DFT results

CdPbSe2 (C2/m) | DFT (PBEsol) | bulk modulus: 60 GPa